Compound & Case & Method & Remark & Result \\
\hline
bare TiN(100) & one impact of a neutral 25 eV Xe atom, incident along the normal, on a line that passes 1.08 Å from N at the top and 1.12 Å from Ti 0.2 Å below the top, slab at 0 K, depths below the host's highest atom, negative above it & r²SCAN molecular dynamics & one trajectory, not a mean & nearest-neighbor distance of the projectile at t = 1.3 fs 4.45 Å; nearest-neighbor distance of the projectile at t = 11.6 fs 3.85 Å; nearest-neighbor distance of the projectile at t = 22.3 fs 3.24 Å; nearest-neighbor distance of the projectile at t = 33.1 fs 2.68 Å; nearest-neighbor distance of the projectile at t = 44.4 fs 2.25 Å; nearest-neighbor distance of the projectile at t = 55 fs 2.04 Å \\
(100)-oriented Si$_{0.5}$Ge$_{0.5}$ (2×1 surface reconstruction, termination of 1 Cl/dimer atom) & one impact of a neutral 25 eV Kr atom, incident along the normal, on a line that passes 0.53 Å from Cl 2.0 Å above the top and 1.22 Å from Ge at the top, slab at 0 K, depths below the host's highest atom, negative above it & r²SCAN molecular dynamics & one trajectory, not a mean & nearest-neighbor distance of the projectile at t = 61.5 fs 2.35 Å; nearest-neighbor distance of the projectile at t = 82.9 fs 2.52 Å; nearest-neighbor distance of the projectile at t = 187 fs 2.86 Å; nearest-neighbor distance of the projectile at t = 313 fs 3.00 Å; nearest-neighbor distance of the projectile at t = 397 fs 3.03 Å; nearest-neighbor distance of the projectile at t = 523 fs 4.19 Å \\
H-terminated Si(100)-(2×1) with 6.8 H per nm² replaced by F & one impact of a neutral 25 eV Ar atom, incident along the normal, aimed at a point 0.1 Å from the highest Si atom, on a line that passes 0.59 Å from F 1.5 Å above the top and 0.10 Å from Si at the top, slab at 0 K, depths below the host's highest atom, negative above it & r²SCAN molecular dynamics & one trajectory, not a mean & nearest-neighbor distance of the projectile at t = 42.3 fs 2.32 Å; nearest-neighbor distance of the projectile at t = 61.7 fs 2.23 Å; nearest-neighbor distance of the projectile at t = 101.8 fs 3.10 Å; nearest-neighbor distance of the projectile at t = 141.9 fs 2.80 Å; nearest-neighbor distance of the projectile at t = 210.9 fs 3.11 Å; nearest-neighbor distance of the projectile at t = 243.9 fs 3.51 Å \\
Ge(100)-(2×1), with one Cl on each dimer atom & one impact of a neutral 25 eV Ar atom, incident along the normal, on a line that passes 0.71 Å from Ge 2.6 Å below the top and 1.29 Å from Ge 4.0 Å below the top, slab at 0 K, depths below the host's highest atom, negative above it & r²SCAN molecular dynamics & one trajectory, not a mean & nearest-neighbor distance of the projectile at t = 37.6 fs 2.87 Å; nearest-neighbor distance of the projectile at t = 43.7 fs 2.64 Å; nearest-neighbor distance of the projectile at t = 61.6 fs 1.58 Å; nearest-neighbor distance of the projectile at t = 120.4 fs 3.38 Å; nearest-neighbor distance of the projectile at t = 174.4 fs 3.25 Å; nearest-neighbor distance of the projectile at t = 228.4 fs 3.81 Å \\
rearranged form of amorphous SiO2 with F & one impact of a neutral 25 eV F atom, incident along the normal, on a line that passes 0.56 Å from F 1.4 Å below the top and 0.92 Å from Si 2.3 Å below the top, slab at 0 K, depths below the host's highest atom, negative above it & r²SCAN molecular dynamics & one trajectory, not a mean; a learned potential made the glass & nearest-neighbor distance of the projectile at t = 0.6 fs 2.85 Å; nearest-neighbor distance of the projectile at t = 4.5 fs 2.23 Å; nearest-neighbor distance of the projectile at t = 8.5 fs 1.63 Å; nearest-neighbor distance of the projectile at t = 13.8 fs 1.20 Å; nearest-neighbor distance of the projectile at t = 21.3 fs 1.60 Å; nearest-neighbor distance of the projectile at t = 29.9 fs 1.58 Å \\
(0001) surface of β-Si$_3$N$_4$ bearing 6.0 Si-H and 6.0 NH per nm² & one impact of a neutral 50 eV Ar atom, incident along the normal, on a line that passes 0.10 Å from H 0.6 Å above the top and 0.53 Å from N 0.2 Å below the top, slab at 0 K, depths below the host's highest atom, negative above it & r²SCAN molecular dynamics & one trajectory, not a mean & nearest-neighbor distance of the projectile at t = 24.1 fs 1.75 Å; nearest-neighbor distance of the projectile at t = 31.8 fs 2.01 Å; nearest-neighbor distance of the projectile at t = 97.2 fs 2.48 Å; nearest-neighbor distance of the projectile at t = 151.9 fs 2.35 Å; nearest-neighbor distance of the projectile at t = 185.1 fs 2.45 Å; nearest-neighbor distance of the projectile at t = 232.1 fs 3.24 Å \\
clean W(110) & one impact of a neutral 25 eV H atom, incident along the normal, on a line that passes 0.87 Å from W at the top and 0.84 Å from W 2.1 Å below the top, slab at 0 K, depths below the host's highest atom, negative above it & r²SCAN molecular dynamics & one trajectory, not a mean; leaves out the loss to the electrons, which may be larger & nearest-neighbor distance of the projectile at t = 0.1 fs 2.85 Å; nearest-neighbor distance of the projectile at t = 1 fs 2.25 Å; nearest-neighbor distance of the projectile at t = 1.9 fs 1.69 Å; nearest-neighbor distance of the projectile at t = 2.8 fs 1.21 Å; nearest-neighbor distance of the projectile at t = 3.8 fs 1.10 Å; nearest-neighbor distance of the projectile at t = 4.7 fs 1.53 Å \\